crystal; space group; case; theory; remark; result
amorphous InGaZnO4; -; "O atom (of a hydroxyl; neighbours Zn at 1.91 Å (which has 3 O), In at 2.11 Å (6 O), Zn at 2.40 Å (5 O); H at 0.998 Å; 1.0 Å from the defect) at interstitial H (charge -1; as a hydroxyl; nearest metals Zn at 2.2 Å, Zn at 2.4 Å, In at 2.8 Å, Ga at 2.9 Å and Zn at 3.1 Å)"; HSE06 ΔSCF on r²SCAN geometries; "a learned potential made the glass; metals trap two of the electrons, and in HSE06 such forms are almost never as stable as charge +1; includes a lasting rearrangement of the glass; without the cell's charged background, about 0.2 eV higher per unit of positive charge"; O 1s core-level shift (CLS) from the mean O binding energy in the pristine film 0.68 eV
bare (001) surface of monoclinic HfO₂; -; "O atom (bonded to H and C, and to Hf of the surface; donating an H bond to O) of intact adsorbed acetylacetone (enol), surface concentration Γ = 0.95 nm⁻²"; PBEsol ΔSCF on r²SCAN+rVV10 geometries; "not checked against measurements; the surface is metastable, as it has a lower form; at best metastable, as a reacted form is lower; a bond of the surface opens"; core-level O 1s binding-energy shift (relative to O bonded to H and C in gaseous Hacac) -0.23 eV
bare Al(111) slab; -; "O atom (in CO; bonded to C) of the adsorbed product of the step Mo(CO)6 → Mo(CO)5* + CO*, surface concentration Γ = 0.91 nm⁻²"; PBEsol ΔSCF on r²SCAN+rVV10 geometries; "not checked against measurements; the product may have lower forms"; shift in oxygen 1s binding energy, referred to the vacuum level by adding the adsorbate-free surface's work function, from that of oxygen bonded to carbon in molybdenum hexacarbonyl vapor -3.04 eV
Ru(0001) slab with an ordered (2×2) overlayer of O adatoms in threefold hcp positions (¼ monolayer); -; O atom (bonded to C, and to Ru of the surface) of intact adsorbed benzaldehyde, surface concentration Γ = 0.99 nm⁻²; PBEsol ΔSCF on r²SCAN+rVV10 geometries; "not checked against measurements; a bond of the surface opens"; core-level O 1s binding-energy shift (relative to O bonded to C in gaseous benzaldehyde, after adding the adsorbate-free surface's work function) -1.67 eV
Ga₂O₃ in the amorphous phase; -; O atom (neighbours Ga at 1.86 Å (which has 4 O), Ga at 1.87 Å (5 O), Ga at 1.93 Å (5 O)), defect-free, melt-quenched sample 4; HSE06 ΔSCF on r²SCAN geometries; "not checked against measurements; a learned potential made the glass"; O 1s core-level shift (CLS) from the mean O binding energy in the pristine film 0.12 eV
α-cristobalite SiO2(101) with 4.9 single silanols per nm²; -; "O atom (in C3H11HfO6Ti; bonded to C and Ti; one of 2 alike) of the adsorbed product of the step Hf-O-H* + Ti(OMe)4 → Hf-O-Ti(OMe)3* + MeOH (earlier: HfCl4 binds at O-H and loses Cl as HCl, then H2O replaces the grafted group's Cl with OH, releasing HCl (three times)), coverage 0.61 per nm²"; r²SCAN ΔSCF on r²SCAN+rVV10 geometries; "not checked against measurements; the product may have lower forms"; "core-level O 1s binding-energy shift (relative to O bonded to C and Ti in gaseous Ti(OMe)4) 0.66 eV; initial-state part of the O 1s shift (relative to O bonded to C and Ti in gaseous Ti(OMe)4) 1.23 eV; final-state (screening) part of the O 1s shift (relative to O bonded to C and Ti in gaseous Ti(OMe)4) -0.57 eV"
Si(001)–SiO₂ interface model 2; -; "O atom (bonded to 2 Si at 1.62 to 1.64 Å with an angle of 145°; 4.3 Å from the defect's centre; 0.9 Å into the amorphous SiO2 from the interface) at an O vacancy (charge 0; 0.9 Å into the Si from the interface) in a stack"; PBEsol ΔSCF on HSE06 geometries; "atoms' shifts narrowly missed their lab check; one small model of the interface"; "O 1s binding energy shift relative to the average inside the defect-free amorphous SiO₂ -0.48 eV; initial-state contribution to the O 1s core-level shift relative to the mean line position inside defect-free amorphous SiO₂ 0.20 eV; final-state relaxation component of the oxygen 1s photoemission shift from the average line inside the amorphous SiO₂ before the defect is introduced -0.68 eV"
hydroxyl-terminated hexagonal La₂O₃(0001) with a surface OH density of 10.0 nm⁻²; -; "surface O atom (bonded to H and 2 La, and to Hf of the adsorbate; level with the adsorbate-free surface's top heavy atom) beside the adsorbed product of the step O-H* + O-Hf(NMe2)3* → (O)2Hf(NMe2)2* + HNMe2 (earlier: Hf(NMe2)4 binds at O-H and loses NMe2 as HNMe2), surface concentration Γ = 0.83 nm⁻²"; PBEsol ΔSCF on r²SCAN+rVV10 geometries; "its lab check passed, but had no case like this; one of several forms of this termination; the surface is metastable, as it has a lower form; the substrate's O line converged slowly; the product may have lower forms; a little less sure, as it converged slowly"; ΔE_B(O 1s) relative to the substrate line 2.52 eV
bare MgO(100); -; "O atom (bonded to C, and to Mg of the surface; one of 2 alike) of intact adsorbed CO2, coverage 0.71 per nm²"; PBEsol ΔSCF on r²SCAN+rVV10 geometries; not checked against measurements; O 1s binding energy minus that of O bonded to C in gaseous CO₂ -5.25 eV
Ge(100)-(2×1):H,OH with one of each on every dimer and all OH along the same edge of the row; -; "O atom (in ClMoO2; bonded to Mo; one of 2 alike) of the adsorbed product of the step O-H* + MoO2Cl2 → O-MoO2Cl* + HCl, surface concentration Γ = 0.78 nm⁻²"; r²SCAN ΔSCF on r²SCAN+rVV10 geometries; "not checked against measurements; the product may have lower forms; less sure, as electrons probably drifted into a level that the hole pulls down"; "O 1s binding energy minus that of O bonded to Mo in gaseous MoO₂Cl₂ -3.16 eV; screening term in ΔE_B(O 1s) relative to Mo-bound O in MoO₂Cl₂(g) -1.92 eV"
HfO₂/SiO₂/Si(110); -; "O atom (bonded to 1 H at 0.97 Å, 1 Si at 1.71 Å and 1 Hf at 2.17 Å; bonded to the added H; 1.4 Å into the amorphous SiO2 from the SiO2/HfO2 interface nearest the channel's lower face) at interstitial H (charge +1; 1.5 Å into the amorphous SiO2 from the SiO2/HfO2 interface nearest the channel's lower face) in a stack"; PBEsol ΔSCF on HSE06 geometries; "atoms' shifts narrowly missed their lab check; one small model of the interface; a final state kept from drawing electrons into an empty level"; "O 1s chemical shift relative to the same atom in the absence of the defect 3.55 eV; O 1s initial-state shift referenced to the same atom without the defect 2.93 eV; contribution of final-state screening to the oxygen 1s XPS shift compared with the same atom without the defect 0.62 eV"
SiO₂/4H-SiC (polar faces); -; "O atom (bonded to 1 H at 0.97 Å and 1 Si at 1.65 Å with an angle of 112°; bonded to the added H; 3.1 Å into the amorphous SiO2 from the interface at the Si face (0001) of 4H-SiC) at interstitial H (charge +1; 3.8 Å into the amorphous SiO2 from the interface at the Si face (0001) of 4H-SiC) in a stack"; r²SCAN ΔSCF on HSE06 geometries; "atoms' shifts narrowly missed their lab check; one small model of the interface; a bond of the stack has broken"; O 1s chemical shift relative to the same atom in the absence of the defect 1.96 eV
amorphous GaZnO_x (Ga/Zn = 2/1); -; O atom (neighbours Ga at 1.82 Å (which has 4 O), Zn at 1.93 Å (4 O), Zn at 1.94 Å (4 O)), defect-free, melt-quenched sample 2; LAK ΔSCF on r²SCAN geometries; "not checked against measurements; a learned potential made the glass"; O 1s core-level shift (CLS) from the mean O binding energy in the pristine film -0.26 eV
amorphous In-Zn oxide (In:Zn = 1:1); -; hydroxyl's O at interstitial H (charge +1); LAK ΔSCF on r²SCAN geometries; "a learned potential made the glass; without the cell's charged background, about 0.2 eV higher per unit of positive charge; some sites aren't minima in HSE06; most sites include a lasting rearrangement of the glass"; "mean shift in O 1s core-electron binding energy (ΔCEBE) across 15 sites, measured from the oxygen average in the defect-free film 1.64 eV; O 1s BE shift vs. the defect-free film's O mean (lowest of 15 sites) 0.75 eV; ΔBE(O 1s) relative to the O mean in the defect-free film (max of 15 sites) 2.34 eV; relative O 1s binding energy (O mean in the defect-free film set to zero), mean across the 5 sites with 2 In + 1 Zn coordination 1.50 eV; O 1s BE shift vs. the defect-free film's O mean (average of the 4 sites with 3 In as bonded neighbors) 1.75 eV; relative O 1s binding energy (O mean in the defect-free film set to zero), mean across the 3 sites with 1 In + 2 Zn coordination 1.93 eV"
Al₂O₃-covered Al₀.₂₅Ga₀.₇₅N(0001); -; "O atom (bonded to 4 Al at 1.83 to 2.01 Å; 2.2 Å from the defect's centre; 2.6 Å into the amorphous Al2O3 from the interface at the Ga face (0001) of Al0.25Ga0.75N) at an O vacancy (charge +2; 0.8 Å into the amorphous Al2O3 from the interface at the Ga face (0001) of Al0.25Ga0.75N) in a stack"; HSE06 ΔSCF; "atoms' shifts narrowly missed their lab check; one small model of the interface; the glass has partly ordered"; O 1s chemical shift relative to the same atom in the absence of the defect 1.43 eV
amorphous In-Ga-Zn-O (In:Ga:Zn = 3:1:1); -; "O atom (neighbours Ga at 1.91 Å (which has 5 O), Zn at 1.98 Å (4 O), Zn at 2.06 Å (5 O), In at 2.08 Å (6 O); 3.38 Å from the defect) at an O vacancy (charge 0; the missing O was bonded to 2 In and 1 Zn; nearest metals In at 1.7 Å, Zn at 1.8 Å, In at 1.9 Å, In at 3.3 Å and Zn at 3.3 Å)"; r²SCAN ΔSCF; "not checked against measurements; a learned potential made the glass; it may ionize in a larger cell; includes a lasting rearrangement of the glass"; O 1s core-level shift (CLS) from the mean O binding energy in the pristine film 0.48 eV
bixbyite In2O3; Ia-3; Zr on In's site next to interstitial O, charge +1, on the In site with 6 O at 2.13 to 2.23 Å, atom: O with 1 O at 1.48 Å, 1 Zr at 2.14 Å and 2 In at 2.18 to 2.30 Å, bonded to the defect's own O; PBEsol ΔSCF on r²SCAN geometries; such values missed their lab check; O 1s core-level binding energy shift from the defect-free crystal 2.86 eV
amorphous In-Ga-Zn-O (In:Ga:Zn = 1:1:2); -; "O atom (neighbours Ga at 1.83 Å (which has 4 O), Ga at 1.84 Å (4 O), In at 2.32 Å (5 O); 2.65 Å from the defect) at interstitial H (charge -1; as H on metal; nearest metals Zn at 1.7 Å, In at 1.9 Å, Zn at 3.2 Å, Ga at 3.3 Å and Ga at 3.3 Å)"; r²SCAN ΔSCF; "not checked against measurements; a learned potential made the glass; usually not the lowest form at this charge; without the cell's charged background, about 0.2 eV higher per unit of positive charge"; O 1s core-level shift (CLS) from the mean O binding energy in the pristine film 0.17 eV
pair of (001) TiN electrodes separated by amorphous HfO₂ and amorphous SiO₂ (stack enriched in O by 1.7 atoms/nm²); -; "added O atom (bonded to 6 Ti at 2.14 to 2.23 Å; 4.2 Å into the electrode from the electrode's outer plane against the amorphous HfO2) at O on N's site (4.2 Å into the electrode from the electrode's outer plane against the amorphous HfO2) in a stack"; PBEsol ΔSCF on r²SCAN geometries; "atoms' shifts narrowly missed their lab check; one small model of the interface; the shift's zero is unsure by a few tenths of an eV; includes this model's interface dipole"; "E_B(O 1s) − ⟨E_B⟩(O 1s in defect-free amorphous HfO₂, 3–5.5 Å from the metal) 0.24 eV; initial-state contribution to the O 1s core-level shift relative to the average line 3 to 5.5 Å from the metal in defect-free amorphous HfO₂ 1.03 eV; final-state (screening) contribution to the O 1s binding-energy shift with respect to the mean peak position 3–5.5 Å from the metal in amorphous HfO₂ without the defect -0.79 eV"
clean Si(100)-p(2×2) with buckled dimers; -; "O atom (in Cl2OW; bonded to W, and to Si of the surface) of reacted WOCl4 (split into Cl2OW (on Si) and 2 × Cl (on Si)), surface concentration Γ = 0.85 nm⁻²"; HSE06 ΔSCF on r²SCAN+rVV10 geometries; "not checked against measurements; other products may be lower; less sure, as electrons probably drifted into a level that the hole pulls down"; O 1s binding energy minus that of O bonded to W in gaseous WOCl₄ -2.39 eV
amorphous In-Ga-Zn oxide (In:Ga:Zn = 2:2:1); -; O atom (neighbours Ga at 1.91 Å (which has 5 O), Zn at 2.08 Å (4 O), In at 2.16 Å (6 O), In at 2.17 Å (6 O)), defect-free, quenched sample 7; r²SCAN ΔSCF; "not checked against measurements; a learned potential made the glass"; O 1s core-level shift (CLS) from the mean O binding energy in the pristine film -0.06 eV
W/a-HfO₂/W junction with (110)-oriented electrodes; -; "O atom (bonded to 2 Hf at 2.03 to 2.16 Å and 2 W at 2.17 Å; 1.6 Å into the amorphous HfO2 from the electrode's outer plane) in a stack"; LAK ΔSCF on r²SCAN geometries; "atoms' shifts narrowly missed their lab check; one small model of the interface; the stack has a lower, rebuilt form; the shift's zero is unsure by a few tenths of an eV"; O 1s core-level shift with respect to the mean binding energy in a-HfO₂ 3–5.5 Å from the metal 0.05 eV
H-terminated Si₀.₅Ge₀.₅(100)-(2×1) (one H per dimer atom); -; "O atom (in C3H7O2; bonded to H and C) of reacted EtCOOH (turned into C3H7O2 (with H from the slab, on Si)), surface concentration Γ = 0.82 nm⁻²"; HSE06 ΔSCF on r²SCAN+rVV10 geometries; "not checked against measurements; one random arrangement of the alloy; other products may be lower"; core-level O 1s binding-energy shift (relative to O bonded to H and C in gaseous EtCOOH) -2.45 eV
a-Al₂O₃-coated ZnO(112̄0); -; "O atom (bonded to 3 Al at 1.79 to 2.09 Å and 1 Zn at 2.10 Å; 0.7 Å into the amorphous Al2O3 from the interface) in a stack"; r²SCAN ΔSCF on HSE06 geometries; "atoms' shifts narrowly missed their lab check; one small model of the interface; includes this model's interface dipole"; O 1s chemical shift from the average binding energy in the bulk-like region of the ZnO 0.88 eV
amorphous In-Ga-Zn-O (In:Ga:Zn = 1:3:6); -; "O atom (neighbours Ga at 1.83 Å (which has 4 O), Zn at 2.05 Å (5 O), Zn at 2.06 Å (4 O), In at 2.20 Å (6 O); 3.7 Å from the defect) at an O vacancy holding one H (charge +1; as H on metal; the missing O was bonded to 2 In, 1 Ga and 1 Zn; nearest metals In at 1.8 Å, Zn at 2.2 Å, Ga at 2.2 Å, In at 2.5 Å and Zn at 3.4 Å)"; r²SCAN ΔSCF; "not checked against measurements; a learned potential made the glass; includes a lasting rearrangement of the glass; without the cell's charged background, about 0.2 eV higher per unit of positive charge"; O 1s core-level shift (CLS) from the mean O binding energy in the pristine film 0.14 eV
amorphous In-Ga-Zn-O (In:Ga:Zn = 4:1:1); -; "O atom (neighbours Ga at 1.88 Å (which has 4 O), In at 2.10 Å (5 O), In at 2.11 Å (4 O); 2.62 Å from the defect) at an O vacancy (charge 0; the missing O was bonded to 4 In; nearest metals In at 1.7 Å, In at 1.9 Å, In at 2.4 Å, In at 2.7 Å and In at 3.5 Å)"; HSE06 ΔSCF on r²SCAN geometries; "not checked against measurements; a learned potential made the glass"; O 1s core-level shift (CLS) from the mean O binding energy in the pristine film 0.49 eV
ZrSiO₄; I4₁/amd; O vacancy, charge +2, atom: O with 2 Si at 1.65 to 1.75 Å and 1 Zr at 2.33 Å, 4.2 Å from the defect; PBEsol ΔSCF on r²SCAN geometries; such values missed their lab check; O 1s core-level binding energy shift from the defect-free crystal 1.68 eV
amorphous InGaO_x (In/Ga = 1/5); -; "O atom (neighbours Ga at 1.77 Å (which has 4 O), Ga at 1.80 Å (4 O); 2.2 Å from the defect) at an O vacancy (charge +2; the missing O was bonded to 1 In and 2 Ga; nearest metals Ga at 2.0 Å, In at 2.4 Å, Ga at 2.5 Å, Ga at 3.4 Å and Ga at 3.7 Å)"; LAK ΔSCF on r²SCAN geometries; "not checked against measurements; a learned potential made the glass; the structure isn't a minimum in HSE06; includes a lasting rearrangement of the glass; without the cell's charged background, about 0.2 eV higher per unit of positive charge"; O 1s core-level shift (CLS) from the mean O binding energy in the pristine film -0.62 eV
all-amorphous HfO₂-on-In₃GaZn₂O₈ stack; -; "O atom (bonded to 3 Hf at 2.14 to 2.24 Å and 1 In at 2.29 Å; 0.5 Å into the amorphous HfO2 from the interface) in a stack"; PBEsol ΔSCF on HSE06 geometries; "atoms' shifts narrowly missed their lab check; one small model of the interface; includes this model's interface dipole"; "O 1s core-electron binding energy shift (ΔCEBE), with the a-In₃GaZn₂O₈ interior average set to zero 0.35 eV; O 1s BE shift due to initial-state effects, relative to the average BE inside the a-In₃GaZn₂O₈ layer 0.25 eV; total minus initial-state O 1s core-level shift (both relative to the mean line inside the amorphous In₃GaZn₂O₈) 0.10 eV"
bare Cu(111) slab; -; "O atom (in OH; bonded to H, and to 3 Cu of the surface) of reacted H2O2 (split into 2 × OH (on Cu)), surface concentration Γ = 1.14 nm⁻²"; PBEsol ΔSCF on r²SCAN+rVV10 geometries; "not checked against measurements; other products may be lower"; O 1s CLS (ref. O bonded to H and O in gaseous H₂O₂, work function of the adsorbate-free surface added) -4.76 eV
amorphous In-Ga-Zn-O (In:Ga:Zn = 3:1:2); -; O atom (neighbours Ga at 1.90 Å (which has 5 O), In at 2.04 Å (5 O), In at 2.20 Å (6 O)), defect-free, melt-quenched sample 2; HSE06 ΔSCF on r²SCAN geometries; "not checked against measurements; a learned potential made the glass"; O 1s core-level shift (CLS) from the mean O binding energy in the pristine film -0.17 eV
all-amorphous Al₂O₃-on-InGaZnO₄ stack; -; "O atom (bonded to 1 H at 0.98 Å, 1 Ga at 1.91 Å and 1 Zn at 1.92 Å; bonded to the added H; 1.7 Å into the amorphous InGaZnO4 from the interface) at an O vacancy with added 2 H (charge +4; 1.8 Å into the amorphous InGaZnO4 from the interface) in a stack"; r²SCAN ΔSCF on HSE06 geometries; "atoms' shifts narrowly missed their lab check; one small model of the interface; includes a wider rearrangement of the stack; atoms move off their sites; the passivant doesn't stay bonded at the defect; the defect has rebonded away from its first site"; O 1s chemical shift relative to the same atom in the absence of the defect 3.36 eV